Computed values

Within Kwant, on bands from HSE06 with spin-orbit coupling, rock-salt magnesium sulfide (Fm-3m) (remark: or less, for an indirect gap, without phonons) is found to have a tunnel diode peak current density J_P of -6 log₁₀ of A/cm² and a reverse tunneling current at V_R = 0.3 V of -6 log₁₀ of A/cm².
Within r²SCAN+U, CaV3O8 (P2_1/m) is found to have a theoretical density of 3.53 g/cm3 and an energy relative to competing phases of 21 meV atom⁻¹.
A (210)-oriented surface of ordered NiGe0.75Si0.25 (P2_1/m) (nonmagnetic calculation) was studied in r²SCAN, where its surface energy σ equals 1.53 J/m².
Ag2HgSiTe4 (I-42m) was studied in HSE06 with independent particles, at long wavelengths, where its zero-frequency IPA birefringence from the HSE06 band structure equals 0.029 and its independent-particle refractive index n(λ → ∞) from the HSE06 band structure equals 3.00.
Sr2GaGeP (P2_1/m) was studied in r²SCAN+rVV10, where its theoretical density equals 4.12 g/cm3, its energy relative to competing phases equals 47 meV atom⁻¹ and its crystal binding energy relative to isolated atoms equals 3.78 eV atom⁻¹.
CsAlO2 (Fd-3m) was studied in r²SCAN, where its calculated direct gap E_g^dir equals 5.33 eV.
Mg2Ge3O8 (C2/m) was studied in G0W0 with the Bethe-Salpeter equation (from r²SCAN), where its lowest direct excitonic transition energy from G₀W₀ and the Bethe–Salpeter equation equals 6.23 eV and its calculated exciton binding energy included in the optical gap equals 0.45 eV.
YInN2 (Pmma) was studied in PBEsol, with HSE06's band energies, where its acoustic phonon contribution to electron resistivity (to the nearest 5%) equals 0.00 %, its electron transport relaxation time τ_e equals 50 fs, its best-axis electron mobility from a full-matrix-element calculation equals 480 cm²/(V s), its thermopower magnitude at an electron density of 10¹⁸ cm⁻³ from the same model equals 260 μV/K, its conduction-band density-of-states mass from the HSE06 band structure equals 0.22 m₀ and its electron mobility weighted by the density-of-states effective mass to the power 3/2 equals 41 cm²/(V s).
Within r²SCAN+U, CuMg5O6 (C2/m) is found to have a maximum atomic magnetic moment μ_max of 0.71 μB, a μ_0M of 0.00 T and an E(lowest non-FM order) − E(FM) of -3 meV per magnetic atom.
Within r²SCAN, Ti3TaC (C2/m) is found to have an average volume per atom of 15.1 A^3/atom.
Within perturbation theory (r²SCAN), chalcopyrite cadmium silicon arsenide (I-42d) is found to have a high-frequency dielectric constant used as input to AMSET of 11.3.
La3HfSb5 (P6_3/mcm) was studied in r²SCAN, where its average volume per atom equals 28.8 A^3/atom.
CaCu2V2O8 (P-1) was studied in r²SCAN+U, where its modulus of elasticity in shear equals 34 GPa and its E-modulus equals 90 GPa.
Within r²SCAN, LiEr4Ge4 (Pnma) is found to have a theoretical density of 8.23 g/cm3, an energy relative to competing phases of -20 meV atom⁻¹ and a Fermi-level density of states of 0.36 per eV per atom.
Within r²SCAN, YFe4Al (F-43m) is found to have a heat of formation of -0.02 eV atom⁻¹.
A (11-21)-oriented surface of hexagonal tricobalt nitride was studied in r²SCAN, where its surface energy σ equals 1.70 J/m².
Within r²SCANh, Mg2ZrO4 (P4_122) is found to have an average volume per atom of 11.7 A^3/atom.
Within PBEsol, La4GeTe3 (Cmmm) is found to have an average volume per atom of 32.0 A^3/atom.
Within r²SCAN, Cu3ScS3 (R-3) is found to have a modulus of elasticity in shear of 43 GPa and an E-modulus of 111 GPa.
ordered Ga0.5Al0.5I2 (Pnna) was studied in HSE06, where its magnetic moment per atom equals 0.00 μB per atom.
Within Meep, on r²SCAN, MnCo3Si4 (R3) is found to have a 248 nm extinction ratio as a wire-grid polarizer of 43.6 dB and a wire-grid transmission for the passed polarisation at 248 nm of 37 %.
Within r²SCAN, Zr2NiGa3 (Cm) is found to have an electrical resistivity at 300 K of 41.4 micro-ohm cm.
BaGa2H2 (P-3m1) was studied in r²SCAN, where its heat of formation equals -0.56 eV atom⁻¹.
Within time-dependent r²SCAN, ordered Cd0.5Zn0.5SiP2 (I-42m) is found to have an energy loss at the strongest EEL peak by time-dependent density functional theory of 17.5 eV.